First-principles data

formula  symmetry  case  method  remark  result
Cd1 Cu2 S4 Si1  #7  -  an optimally tuned hybrid (PBE-based)  -  tuned share of exact exchange at short range 25.3 %; spread of the Wannier function that it's tuned on 4.83 Å²
O13 Sn3 Ta2 Zn2  #2  -  r²SCAN  -  bulk modulus 150 GPa
MgNi8Pt19Ag6Au2  P-3m1  -  r²SCAN  -  volume 14.9 Å³/atom
Al2 Th1 (105)  #141  -  r²SCAN  -  work function 4.06 eV
Ba3 O3 Pb2  #139  -  r2SCAN+rVV10  -  shear modulus 24 GPa; Young's modulus 62 GPa
K1 O8 Ta3  #63  -  r²SCAN  -  density 6.49 g/cm³; energy above competing phases 50 meV/atom; cohesive energy 6.95 eV/atom
N4 Te1 W1 Zn4  #82  neutral Zn vacancy defect, zinc-rich environment  r²SCAN  -  formation energy 2.44 eV
ordered Ba₀.₇₅Sr₀.₂₅O₂ (001)  #12  -  r2SCAN+rVV10  the crystal distorts in a learned potential  semilocal electron affinity 1.99 eV; semilocal ionisation energy 4.75 eV